Simulation summary

Randomly placed Zn atoms on Cu sites in cubic Cu in No. 225 (defect-to-lattice-site ratio 12.0:100) was studied in DFT-PBEsol, where its shortest Zn–Zn distance equals 2.56 Å, its closest Zn···Cu contact equals 2.50 Å and its shortest Cu–Cu distance equals 2.50 Å.
Within RPBE//r2SCAN+rVV10, the reaction F(g) → F(surface) on monolayer F-terminated Si(111) (one F per top Si atom) after uptake of a further 3.5 F atoms per nm² (surface area of 1.15 nm² per cell) (remark: r2SCAN+rVV10 missed its lab check on metals; a rebuilt layer, which a real surface needn't reach) is found to have an avg. reaction energy, zero to current coverage of -4.36 eV.
Within harmonic transition-state theory on r2SCAN+rVV10//rev-vdW-DF2, the reaction SiH2I2* → SiH2I* + I* on Si-terminated Mo3Si(110) precovered with 14.8 F per nm² (1.35 nm² cell) (remark: the same calculation in rev-vdW-DF2 missed its lab check on clean surfaces' barriers; the surface itself rearranges; the layer rearranges into a lower form than its reference; an adsorbed state may be short-lived; it may split as it lands; the layer has a lower arrangement that the search missed; counts from the reactant's rearranged layer; the top may be too high, as its layer is in a higher form than the reactant's; may include a further rebuilding of the surface; only an estimate, as no saddle converged) is found to have a log₁₀ of the forward rate constant kf (s⁻¹) at 200 °C of -11.8, a log₁₀ of the forward rate constant kf (s⁻¹) at 300 °C of -7.7 and a log₁₀ of the forward rate constant kf (s⁻¹) at 400 °C of -4.9.
An In atom (bonded to 6 O; 3.48 Å from the defect) at an O vacancy (charge +2; the missing O was bonded to 2 In and 1 Ga; nearest metals Ga at 2.1 Å, In at 2.4 Å, In at 2.4 Å, Zn at 2.9 Å and In at 3.5 Å) in a-InGaZnO (In:Ga:Zn = 10:1:1) was studied in HSE06 on r2SCAN geometries (remark: such values missed their lab check, which had only other elements; a learned potential made the glass), where its ¹¹⁵In quadrupolar coupling constant C_Q equals -149 MHz.
the reaction CH3C(CH2)O* + O* → CH3C(CH)O* + OH* on the W(110) surface was studied in optB88-vdW//rev-vdW-DF2 (remark: not checked against measurements), where its ΔE of reaction with adsorbates at infinite separation equals 0.78 eV.
Within rev-vdW-DF2, the band of the antisymmetric Hf-N stretch of N bonded to two C and Hf (mixed with the rock of CH3 bonded to N; symmetric N-C stretch of CH3 bonded to N; one mode per cell) at the reacting site after the step S-H* + Hf(NMe2)4 → S-Hf(NMe2)3* + HNMe2 on Ge(100)-(2×1) with coadsorbed SH and H (one pair per dimer, all SH along one edge of the dimer row) (in-plane cell area of 1.3 nm²) (remark: the product may have lower forms) is found to have a harmonic frequency ω of 533 cm^-1.
An O atom (bonded to 1 Ga and 3 Zn at 1.84 to 2.26 Å) in amorphous Ga-Zn oxide (Ga:Zn = 1:1) (defect-free, quenched sample 8) was studied in DFT-r2SCAN (remark: such values missed their lab check; a learned potential made the glass), where its C_Q(¹⁷O) equals 3.16 MHz and its quadrupole asymmetry parameter η equals 0.81.
Within HISS, interstitial O in A-type La2O3 (N↑ − N↓ equivalent to 1 μB at q = +1 and 0 μB at q = 0) (remark: one charge is never the lowest (negative U); the carrier changes its orbital on the way; the host also self-traps holes; from an extrapolated curve; such barriers missed their lab check, and real ones can be far lower) is found to have a hole capture barrier Eb (classical, CCD, initial charge state q = 0) of 0.03 eV.
Within TASK, interstitial H near the interface of SiO2 on Si(111) (5.2 Å into the amorphous SiO2 from interface 1, bonded to 1 H at charge +1, bonded to 1 H at charge -1) (remark: one site in one model; one charge is only metastable; its rebonding leaves an atom further out short of a bond; the defect moves or rebonds away from this site; the same calculation in HSE06 missed its lab check) is found to have a thermodynamic transition level ε(+1/0) relative to the Si valence band maximum of -0.01 eV.
Within r2SCAN on HSE06 geometries, Y on Al's site next to Zr on Al's site in alpha-Al2O3 in R-3c (charge -1, spin 1, about C1 symmetry, nucleus: O with 2 Al at 1.73 to 1.81 Å, 1 Y at 2.10 Å and 1 Zr at 2.14 Å, 2.14 Å from the atom with the most spin) is found to have a quadrupolar coupling constant χ of oxygen-17 of -2.54 MHz and a local spin population from Voronoi analysis of 0.083 electrons.
Within rev-vdW-DF2//r2SCAN+rVV10, the removal of one surface atom as IrCl3(g) on initially bare Ir(100), after adsorbing 6.8 Cl per nm² (1.18 nm² cell) (remark: not checked against measurements; an upper bound) is found to have a removal energy of the most easily removed site found, with surface species providing any ligands of 7.58 eV.
Within r2SCAN+rVV10, a wurtzite Al0.67Sc0.33N(0001) film sandwiched between two Mo(110) electrodes under short-circuit boundary conditions (8 cation planes thick, ordered alloy with zigzag chains of the rarer cation, bcc Mo strained to fit the film, abrupt single-domain model, with Nb in place of the metal of the electrode's first plane at its top interface, polarized away from the top interface, planes counted from the interface that the polarization points away from) (remark: not checked against measurements) is found to have an out-of-plane polar displacement of cations relative to anions in cation layer 1 of 0.59 Å, an out-of-plane polar displacement of cations relative to anions in cation layer 2 of 0.52 Å, an out-of-plane polar displacement of cations relative to anions in cation layer 3 of 0.52 Å, an out-of-plane polar displacement of cations relative to anions in cation layer 4 of 0.53 Å, an out-of-plane polar displacement of cations relative to anions in cation layer 5 of 0.53 Å and an out-of-plane polar displacement of cations relative to anions in cation layer 6 of 0.53 Å.